GAM run on MoSi2-type Ti2Pd in I4/mmm, tetragonal finished: DOS near EF (about ±0.4 eV) = 0.816 states/eV per atom